Relaxed structures from a DFT study of these cases:
- an O vacancy with added F near the interface of HfO2/SiO2 on Si(001)
- an O vacancy near the interface of HfO2/SiO2 on Si(001)

They can include metastable forms and reference structures, such as a clean host or a free molecule. Learned potentials proposed many of the starting structures, and made any amorphous part.

A periodic cell (FH4Hf33O129Si122, net moment 1 μB), relaxed in HSE06:
289
Lattice="10.8885 0 0 0 10.8885 0 1.0762 -0.3654 37.9438" pbc="T T T"
O 2.86 2.717 0.163
O 8.324 8.107 0.22
Si 4.037 3.841 0.3
Si 9.467 9.259 0.276
Si 1.599 1.721 0.431
Si 2.009 7.049 0.382
Si 4.107 9.385 0.439
Si 7.205 6.969 0.509
Si 7.511 1.792 0.587
Si 9.178 3.567 0.632
Si 2.83 0.047 1.633
Si 0.247 8.141 1.554
Si 8.486 0.01 1.724
Si 5.675 2.773 1.671
Si 3.029 5.456 1.723
Si 8.307 5.38 1.812
Si 5.636 8.188 1.757
Si 0.105 2.754 1.864
Si 4.273 1.373 2.992
Si 9.787 6.789 3.007
Si 1.53 9.525 3.011
Si 1.563 4.153 3.077
Si 4.343 6.795 3.136
Si 7.037 9.567 3.058
Si 9.786 1.286 3.202
Si 6.926 4.099 3.171
Si 5.632 0.021 4.393
Si 2.928 2.735 4.385
Si 8.351 2.7 4.444
Si 0.216 5.483 4.447
Si 2.915 8.183 4.392
Si 8.407 8.161 4.377
Si 5.644 5.461 4.545
Si 0.258 10.83 4.503
Si 1.607 1.368 5.796
Si 6.983 1.358 5.787
Si 4.25 4.075 5.811
Si 9.734 4.085 5.78
Si 1.57 6.84 5.787
Si 7.059 6.831 5.81
Si 4.286 9.537 5.771
Si 9.736 9.492 5.803
Si 8.364 -0.007 7.116
Si 0.214 2.723 7.136
Si 5.637 2.723 7.141
Si 2.91 5.468 7.138
Si 5.663 8.186 7.14
Si 2.952 0.013 7.165
Si 8.393 5.443 7.165
Si 0.207 8.154 7.167
Si 4.314 1.376 8.529
Si 9.717 1.357 8.479
Si 1.561 4.112 8.493
Si 6.998 4.077 8.498
Si 4.294 6.806 8.492
Si 9.743 6.803 8.536
Si 1.569 9.525 8.503
Si 7.029 9.544 8.503
Si 11.056 -0.024 9.825
Si 8.344 2.703 9.846
Si 2.954 2.783 9.832
Si 5.695 0.017 9.864
Si 5.644 5.439 9.852
Si 11.095 5.44 9.877
Si 2.955 8.178 9.851
Si 8.37 8.177 9.868
Si 1.565 1.375 11.065
Si 9.682 4.081 11.182
Si 1.585 6.82 11.205
Si 6.988 6.812 11.202
Si 4.36 9.526 11.192
Si 7.028 1.351 11.282
Si 4.317 4.102 11.268
Si 9.703 9.535 11.26
Si 2.977 0.083 12.377
Si 11.056 2.65 12.401
Si 8.337 5.459 12.531
Si 5.665 2.72 12.635
Si 2.958 5.508 12.583
Si 5.676 8.171 12.602
Si 11.117 8.184 12.555
Si 8.336 -0.046 12.683
Si 1.522 4.031 13.682
Si 1.677 9.615 13.723
Si 4.269 1.312 13.913
Si 9.792 1.323 13.902
Si 9.755 6.786 13.885
Si 7.045 4.092 13.984
Si 4.217 6.957 14.015
Si 6.973 9.485 14.124
Si 2.614 2.516 15.032
Si 10.936 5.162 15.044
Si 0.562 0.192 15.123
Si 8.745 2.957 15.164
Si 5.726 5.642 15.191
Si 3.275 8.796 15.203
Si 5.08 10.399 15.209
Si 8.356 7.952 15.368
O 1.563 1.395 15.592
O 9.838 4.084 15.668
F 7.071 6.757 15.678
H 0.823 5.808 16.125
O 3.05 3.34 16.371
O 8.173 2.188 16.489
O 11.181 10.252 16.521
H 5.394 -0.058 16.602
O 5.207 5.448 16.708
O 2.478 8.662 16.669
O 8.852 8.051 16.926
Si 1.271 9.383 17.498
Si 2.583 3.401 17.917
O 6.468 3.532 17.876
Si 7.863 2.712 17.984
O 10.027 5.926 17.982
O 1.066 4.005 18.055
Si 5.332 4.647 18.108
Si 9.776 7.509 18.179
O 11.194 8.273 18.176
O 9.216 3.486 18.468
O 2.663 1.929 18.553
O 3.829 4.239 18.574
Si 10.496 4.502 18.627
O 1.939 10.29 18.661
O 7.465 1.503 18.952
O 5.959 5.564 19.282
Si 2.052 0.785 19.499
O 9.007 7.766 19.608
O 11.441 1.293 19.88
O 6.661 10.086 19.972
Si 7.528 0.556 20.246
O 10.704 4.738 20.199
O 9.122 0.27 20.443
O 2.919 0.61 20.845
Si 6.379 5.197 20.806
Si 10.384 1.047 21.05
O 7.816 4.54 21.091
Si 9.191 8.002 21.21
Hf 5.989 8.813 21.301
O 5.265 4.18 21.43
O 6.37 6.674 21.494
O 7.064 1.221 21.633
O 10.356 8.955 21.598
O 3.24 5.782 21.669
Hf 9.712 4.48 21.821
O 10.028 2.429 21.895
O 4.144 8.248 21.867
O 7.849 8.573 22.031
O 9.307 6.587 22.052
O 2.845 3.17 22.169
Si 3.877 4.392 22.196
O 1.551 7.724 22.151
O 11.036 0.293 22.329
Si 3.012 7.212 22.37
O 5.404 10.278 22.577
Hf 3.129 1.056 22.761
O 11.272 4.822 23.146
Hf 0.692 9.253 23.124
Hf 7.574 6.653 23.322
O 2.588 9.981 23.274
Hf 6.572 0.866 23.524
O 4.881 1.952 23.57
O 1.581 1.837 23.714
O 3.833 4.624 23.848
O 6.465 5.03 23.824
Hf 10.432 1.561 23.949
O 8.85 4.886 23.941
O 8.401 2.003 24.001
O 3.346 7.236 24.042
O 5.875 7.629 24.037
Hf 4.435 9.219 24.132
Hf 1.837 3.847 24.177
Hf 10.419 6.051 24.73
O 11.457 7.847 24.658
O 10.637 10.631 24.732
O 8.722 7.456 24.78
O 6.218 10.173 24.892
Hf 7.493 3.627 25.015
Hf 5.038 5.939 24.991
O 3.71 0.342 25.07
O 11.001 3.079 25.258
O 6.568 1.697 25.523
O 1.37 5.502 25.453
Hf 4.53 2.203 25.706
O 2.708 3.023 25.89
O 5.577 4.025 25.928
Hf 2.151 7.333 26.012
O 3.705 8.79 26.029
O 6.693 6.287 26.328
O 3.749 6.043 26.507
O 8.607 9.784 26.52
O 9.783 6.014 26.605
Hf 6.824 -0.228 26.755
Hf 8.298 7.597 26.783
Hf 10.526 10.445 26.791
O 1.456 0.789 26.859
O 7.979 3.77 26.91
O 1.278 9.137 26.874
Hf 3.017 10.485 26.918
O 9.928 1.473 27.047
Hf 0.933 2.726 27.165
O 4.688 0.915 27.348
O 6.504 8.842 27.565
Hf 6.507 4.935 27.899
O 9.971 7.948 28.022
O 1.938 6.916 28.066
O 7.256 1.157 28.181
O 10.382 3.93 28.203
O 2.239 3.799 28.321
Hf 8.869 2.514 28.384
O 4.907 3.698 28.47
Hf 3.375 5.484 28.496
O 8.021 6.19 28.546
Hf 9.954 5.874 28.75
O 5.214 6.415 28.845
O 2.771 9.732 28.879
O 10.621 10.342 28.869
Hf 0.829 8.525 28.979
Hf 5.592 1.897 29.207
O 0.919 1.884 29.361
O 7.296 3.482 29.413
Hf 5.767 8.352 29.397
O 5.402 10.504 29.652
O 3.726 1.525 29.901
O 11.063 6.949 30.111
Hf 2.353 2.987 30.208
O 9.264 1.882 30.268
O 2.892 5.119 30.378
O 7.374 8.23 30.384
Hf 3.607 10.384 30.53
Hf 10.89 0.498 30.586
O 9.543 4.656 30.767
O 4.416 8.502 30.902
O 0.9 9.37 30.885
O 5.854 2.505 31.249
Hf 7.927 3.254 31.406
O 1.94 0.86 31.608
O 1.066 3.699 31.671
Si 7.716 8.42 31.949
Si 10.586 4.506 31.981
O 3.514 3.402 32.064
O 7.074 4.931 32.101
Hf 11.164 7.876 32.149
O 9.176 7.857 32.197
O 9.881 0.109 32.28
O 2.405 7.225 32.262
O 7.471 9.963 32.333
Si 4.829 2.606 32.519
Hf 2.522 5.2 32.467
O 7.821 1.719 32.636
O 11.247 5.825 32.618
O 3.207 9.851 32.702
O 6.515 7.6 32.768
Si 8.416 0.26 32.935
O 4.245 1.127 32.876
Si 2.736 0.484 32.998
O 4.738 5.967 32.957
Hf 4.061 7.967 32.97
O 9.785 3.602 33.097
Si 6.385 5.952 33.11
O 5.427 3.307 33.861
O 11.182 8.717 33.942
O 1.919 0.789 34.319
O 2.446 5.224 34.425
O 7.191 5.85 34.523
O 8.271 0.079 34.557
Si 9.993 3.442 34.757
O 3.422 7.635 34.823
O 11.515 2.885 35.105
O 3.489 2.523 35.346
O 8.8 2.509 35.272
O 9.631 4.911 35.309
O 9.263 7.46 35.261
Si 5.112 2.785 35.391
Si 2.451 6.472 35.449
Si 10.754 8.139 35.378
O 6.208 1.569 35.525
Si 1.958 1.948 35.464
Si 8.484 6.062 35.496
Si 7.819 1.247 35.575
O 11.834 6.994 35.735
O 5.435 3.783 36.639
O 10.802 9.213 36.623
O 1.873 1.249 36.921
O 2.876 5.906 36.911
O 7.86 6.001 36.991
O 8.154 0.794 37.077
H 10.726 3.62 37.241
H 5.83 9.593 37.173
O 4.098 7.892 37.908
